Computed values

At the r2SCAN-D4//ωB97X-D3(BJ) level, the gas-phase dissociative ionization e⁻ + Mg(NHMe)(NEtMe) → Mg(NHMe)⁺ + NEtMe + 2 e⁻ (remark: not checked against measurements) shows a thermodynamic threshold (T = 0 K) of 9.78 eV. According to r2SCAN molecular dynamics, the recoil ejection of Hf(OH) from the surface of a-HfO2 with 6.7 OH nm⁻² (Hf(OH) with 5 Hf-O bonds to the surface given a translational kick straight out along the normal, its Hf starting 3.64 Å under the highest atom, in a 1.19 nm² cell at 0 K) (remark: not checked against measurements; it probably comes clear as an ion, and the cost of making it neutral is counted; may be off, as the trajectory didn't conserve energy well; a learned potential made the glass) has an outward translational energy of desorbed HfO(OH)3 (estimated, 21.96 eV recoil) of 1.30 eV. According to r2SCAN on HSE06 geometries, the Ta_Zr defect in monoclinic ZrO2 in P21/c (charge 0, spin 1/2, about C1 symmetry, nucleus: Zr with 7 O at 2.06 to 2.27 Å, 3.47 Å from the atom with the most spin) (remark: not checked against measurements) has a ⁹¹Zr nuclear quadrupole coupling constant (NQCC) of -24.0 MHz. At the harmonic transition-state theory on RPBE//rev-vdW-DF2 level, the reaction Ti(CH3)Cl3* + SiCl3* → Ti(CH3)Cl2* + SiCl4* on Si/Ti-terminated C54-TiSi2(131) (axes a < b < c) (remark: the saddle has no imaginary mode on a rigid slab) shows a 200 °C forward rate constant per site at unit coverages, log10(k/s⁻¹) of -4.0, a 300 °C forward rate constant per site at unit coverages, log10(k/s⁻¹) of -0.9, a 400 °C forward rate constant per site at unit coverages, log10(k/s⁻¹) of 1.3 and a log10 of the reverse reaction rate per site in s⁻¹ at unit coverages and 300 °C of 6.9. According to r2SCAN+rVV10, scandium and phosphorus co-doped tetragonal-phase Hf0.5Zr0.5O2 (P42/nmc), at 6.25% and 6.25% of cation sites, respectively (zero stress, one Hf14Zr14Sc2P2O64 special quasirandom structure (SQS)) (remark: not checked against measurements; the tetragonal cell is distorted, and is tetragonal only on average) has a minimum pseudocubic lattice parameter of 5.059 Å, an intermediate-length cell edge in the pseudocubic setting of 5.084 Å and a longest pseudocubic lattice parameter of 5.180 Å. At the rev-vdW-DF2 level, the band of the wag of BH2 bonded to B and N (mixed with the twist of BH2 bonded to B and N; the higher in wavenumber of 2 such; one mode per cell) at the reacting site after the step N-H* + B2H6 → N-B2H5* + H2 on β-Si3N4(0001) with 6.0 NH2 and 6.0 NH per nm² (1.5 nm² cell) (remark: such values missed their lab check in r2SCAN+rVV10; the product may have lower forms) shows a harmonic frequency of 1063 cm⁻¹. At the r2SCAN+rVV10//rev-vdW-DF2 level, dissociation of adsorbed H2O2 into 2 adsorbed OH on Mo(110) at an O precoverage of 10.7 nm⁻² (lateral cell area: 1.12 nm²) (remark: not checked against measurements; an adsorbed state may be short-lived; the layer has a lower arrangement that the search missed) shows a surface reaction energy ΔE, each adsorbate in its own cell of -5.52 eV. At the DFT-PBEsol level, P_Se-Mo_W in 2H-WSe2 (2H polytype, at the measured lattice, charge -1, Cs symmetry, local vibrational mode: the highest of 4) shows a harmonic vibrational frequency of 379 cm⁻¹. According to DFT (r2SCAN), As on Ge's site next to As on Ge's site in diamond-cubic Ge in Fd-3m (in its lowest form at each charge) (remark: the pair may not be bound) has a (+1/0) defect level above the top of the valence band of 0.32 eV, a pressure coefficient of ε(+1/0) − EV of -15 meV/GPa and a pressure coefficient of the (+1/0) transition level relative to the conduction band, as depth below the CBM of 61 meV/GPa. According to ωB97M-V/C-PCM//B3LYP-D4, the solution reaction HCl + SnF3(OSi(OH)3) → Si(OH)4 + SnF3Cl (solvent: water) (purely implicit solvation in pure water, undissociated molecules at 1 M) (remark: checked against only a few measurements) has a Gibbs free energy of reaction at 25 °C of -47.6 kJ mol⁻¹. According to LC-ωPBE-D3(BJ)/SMD//B3LYP-D4, Ge-O bond breaking by H3PO4(aq) in SiGe modeled as a GeH(SiH3)2-OH cluster (3 added explicit waters, c(etchant) = 1 mol/L, along the associative path) (remark: this method missed its lab check) has a relative Gibbs energy of the pre-reactive complex (25 °C, separated reactants as zero) of 15.0 kJ mol⁻¹, a ΔG‡(TS1) vs. separated reactants (Ge–O formation + H transfer, 25 °C) of 39.4 kJ mol⁻¹, a Gibbs free energy of the intermediate (adduct) relative to the separated reactants at 25 °C of 8.3 kJ mol⁻¹ and a relative Gibbs energy of the post-reaction complex (25 °C, separated reactants as zero) of -2.9 kJ mol⁻¹. At the optB86b-vdW on r2SCAN geometries level, vacancy-assisted Rh migration in HfB2 in P6/mmm (Hf-substitutional, in a pair with V_Hf, rich limits at Δμi = 0 or zero vacancy formation energy, whichever is reached first, without other compounds) (remark: the same calculation in r2SCAN missed its lab check; may not be converged with the cell's size; diffusion in real samples may be far faster) shows an activation energy of diffusion with equilibrium vacancies, Hf-rich of 9.23 eV and an activation energy of diffusion with equilibrium vacancies, B-rich of 6.10 eV. According to DFT (r2SCAN), an O atom (bonded to 2 In and 2 Zn at 1.92 to 2.23 Å) in amorphous In-Zn oxide (In:Zn = 1:3) (defect-free, quenched sample 7) (remark: such values missed their lab check; a learned potential made the glass) has a ¹⁷O quadrupole coupling constant (C_Q) of -1.70 MHz and a quadrupole asymmetry parameter η of 0.84. According to r2SCAN+rVV10, the etch step *GaF3 + HCl(g) → *GaF3-Cl + H (on 1 O), where Cl is shared with Ga (HCl splitting its H-Cl bond) on fluorinated β-Ga2O3(010) with 2.9 terminal and 8.7 bridging F per nm² (1.37 nm² slab model) (remark: not checked against measurements; the surface is metastable, as it has a lower form) has a reactant adsorption energy (negative if bound) of -0.76 eV and a ΔE of the same dissociation, separated reactants to lowest-energy product found, bonding not necessarily as in the equation of -1.10 eV. According to r2SCAN+rVV10//rev-vdW-DF2, the reaction SiH2I2* → SiH2I* + I* on Si-terminated tetragonal WSi2(112) precovered with 12.9 O per nm² (1.24 nm² cell) (remark: the same calculation in rev-vdW-DF2 missed its lab check on clean surfaces' barriers; the surface itself rearranges; may include a further rebuilding of the surface; only an estimate, as no saddle converged; it binds differently on the clean surface) has a transition-state energy relative to that on the clean surface, both referenced to the gas phase of 1.30 eV. According to r2SCAN+rVV10, the band of the As-Si stretch of Si bonded to As and three C (one mode per cell) at the reacting site after the step SiMe3(NMe2) → SiMe3* + NMe2* on bare InAs(110) (1.6 nm² cell) (remark: the product may have lower forms) has a harmonic frequency of 342 cm⁻¹ and a harmonic frequency with H replaced by D of 322 cm⁻¹.